{"formula": "Ag2SeO3", "sg": "P21/c", "case": "O vacancy, site 4e at 0.31 0.22 0.81, in equilibrium with the phases into which the crystal would decompose", "xc": "r²SCAN with HSE06 band edges", "remark": "further charges may be stable; From another starting structure this defect rearranged the whole cell, so a lower form exists, its energies are upper limits, and its levels may be wrong", "formation energy with the Fermi level at midgap [eV]": 1.54}
{"formula": "AgBiF₄", "sg": "P4/mmm, #123", "case": "self-trapped electron", "xc": "r²SCAN", "remark": "no self-trapped carrier was found", "stabilisation energy of the self-trapped state [eV]": 0.00}
{"formula": "Fe₃Al (triiron aluminide)", "sg": "Fm-3m, #225", "case": "(111) facet, a half-occupied layer of Fe termination above Fe and Al", "xc": "r²SCAN", "work function [eV]": 3.80}
{"formula": "Zr2Rh", "sg": "I4/mcm", "case": "(110) surface, ending in Zr over 2 Rh", "xc": "r²SCAN", "work function [eV]": 3.50}
{"formula": "M-type gadolinium tantalate", "sg": "C2/c, #15", "case": "migration of the Gd vacancy, ion charge: 3, path: the easiest", "xc": "HSE06 on a learned potential's paths", "migration barrier Em [eV]": 3.11}
{"formula": "Zn₃SeS₂", "sg": "Cc, #9", "case": "substitutional Ce impurity at the Zn site, site 4a at 0.02 0.24 0.5", "xc": "r²SCAN with HSE06 band edges", "remark": "further charges may be stable", "charge-state transition level (+/2+) referenced to the VBM [eV]": 0.06, "charge-state transition level (+/2+) under the CBM [eV]": 2.93}
{"formula": "YAlTeO₆", "sg": "P-31c, #163", "case": "substitutional N impurity at the O site", "xc": "HSE06", "charge-state transition level (2+/3+) referenced to the VBM [eV]": 0.84, "charge-state transition level (2+/3+) under the CBM [eV]": 4.79, "charge-state transition level (−/0) referenced to the VBM [eV]": 3.00, "charge-state transition level (−/0) under the CBM [eV]": 2.64}
{"formula": "La₂Zn₂SbAsO₂", "sg": "P4mm, #99", "case": "(001) facet, a half-occupied layer of Sb termination above 2 Zn, from the bulk band edges", "xc": "HSE06", "electron affinity [eV]": 4.39}
{"formula": "TiPt₁.₅Ir₁.₅", "sg": "Pm-3m, #221", "case": "random alloy", "xc": "r²SCAN", "avg. NN spacing (Ti–Pt) [angstrom]": 2.76, "avg. NN spacing (Ti–Ir) [angstrom]": 2.73, "average Pt–Pt nearest-neighbor distance [angstrom]": 2.76, "avg. NN spacing (Pt–Ir) [angstrom]": 2.75, "average Ir–Ir nearest-neighbor distance [angstrom]": 2.73}
{"formula": "KCuNpS₃", "sg": "Cmcm, #63", "case": "(010) facet, K termination above 2 S", "xc": "r²SCAN", "magnetic moment within the atomic spheres of the uppermost Np atoms [Bohr magnetons]": 2.97}
{"formula": "Sr(VO)2(PO4)2", "sg": "Fdd2", "xc": "r²SCAN+U", "ΔE_hull [meV/atom]": 0.0, "crystallographic density Dx [g cm⁻³]": 3.96}
{"formula": "Gd₂Ni₂In", "sg": "Cmmm, #65", "case": "(010) facet, In termination above Gd", "xc": "r²SCAN", "work function [eV]": 4.18}